Computed values

Calculations on Zr3Te(110) surface (P4/mmm) (10.5 Å thick film) with DFT-r2SCAN yield a mean distance to the nearest neighbour of 3.029 Å, a distance between the film's outermost nuclei of 8.425 Å and a shortest distance between two atoms of 2.998 Å.
With rVV10, we obtain for IrSnS4 (P2/m) a density of states within about 0.2 eV of the Fermi level of 0.505 states/eV per atom, a shear modulus (Hill average) of 32.09 GPa, a Young's modulus (Hill average) of 81.38 GPa and a Poisson's ratio (Hill average) of 0.268.